Simulation summary

Task: estimate the r²SCAN result for MoZnAl₂ (I4/mmm, no. 139).
Answer: elastic constant (C11) 265 GPa, elastic constant (C12) 143 GPa, elastic constant (C13) 59.2 GPa, elastic constant (C33) 334 GPa, elastic constant (C44) 112 GPa and elastic constant (C66) 179 GPa

Task: estimate the r²SCAN result for KTl(CN)4 (I41/a).
Answer: elastic constant (C11) 17.8 GPa, elastic constant (C12) 7.4 GPa, elastic constant (C13) 6.9 GPa, elastic constant (C33) 15.6 GPa, elastic constant (C44) 4.6 GPa and elastic constant (C66) 2.3 GPa

Q: What does r²SCAN give for CrFe₂ (P3̄m1, no. 164)?
A: The elastic constant (C11) is 338 GPa, the elastic constant (C12) is 115 GPa, the elastic constant (C13) is 112 GPa, the elastic constant (C33) is 369 GPa, the elastic constant (C44) is 82.8 GPa and the elastic constant (C14) is -21.7 GPa.

Q: What does r2SCAN+rVV10 give for InBi₄ (C2/m, no. 12)?
A: The elastic constant (C11) is 83.7 GPa, the elastic constant (C12) is 11.8 GPa, the elastic constant (C13) is 22.8 GPa, the elastic constant (C22) is 38.6 GPa, the elastic constant (C23) is 44.8 GPa and the elastic constant (C33) is 58.0 GPa.

Q: What does r2SCAN+U give for CoF₃ (C2, no. 5)?
A: The elastic constant (C46) is -7.7 GPa.

Task: estimate the r²SCAN result for AgCuHgSnS₄ (I4̄, no. 82).
Answer: elastic constant (C16) -0.6 GPa

Task: estimate the r²SCAN result for CoIr2 (C2/m).
Answer: elastic constant (C46) 13.1 GPa

Q: What does r2SCAN+rVV10 give for Ca2InBiSb (P21/m)?
A: The elastic constant (C46) is 2.1 GPa.

Q: What does r2SCAN+rVV10 give for Cs3KAg2Sb2 (Pm)?
A: The elastic constant (C46) is 3.5 GPa.

Q: What does r2SCAN+rVV10 give for C₆H₁₁Cd₂Cl₅N₂O₃ (P1̄, no. 2)?
A: The elastic constant (C44) is 8.0 GPa, the elastic constant (C55) is 4.3 GPa, the elastic constant (C66) is 7.0 GPa, the elastic constant (C14) is 2.1 GPa, the elastic constant (C15) is 1.1 GPa and the elastic constant (C16) is -1.5 GPa.

Q: What does r²SCAN give for Rh5IrS8 (F-43m)?
A: The elastic constant (C11) is 177 GPa, the elastic constant (C12) is 139 GPa and the elastic constant (C44) is 32.4 GPa.

Task: estimate the r2SCAN+rVV10 result for Nb₂PtTe₆ (C2/m, no. 12).
Answer: elastic constant (C46) -7.1 GPa